Simulation summary

Crystal	Case	Method	Remark	Result
H3O⁺-mediated acidic hydrolysis of the Si-H bond of Si(SiH3)F2-H in water (model of silicon)	explicit solvation by 3 further H2O, 1 mol dm⁻³ etchant, by an associative mechanism	ωB97M-V/SMD//B3LYP-D4	this method missed its lab check; no saddle was found, so a constrained structure stands in for it; probably too high, as the hydronium must stay beside the bond	electronic energy of the first transition state relative to the separated reactants (Si-O forms) -3.0 kJ/mol
reaction of H3O⁺(aq) with the low-k SiOCH model cluster Si(OH)3-CH3 that hydrolyzes the Si–C bond	microsolvated by 4 additional H2O, c(etchant) = 1 mol/L, dissociative path	ωB97M-V/SMD//B3LYP-D4	this method missed its lab check; a structure keeps a stray imaginary mode; probably too high, as the hydronium must stay beside the bond	electronic energy of the first transition state relative to the separated reactants (Si-C breaks and H transfer) 120.1 kJ/mol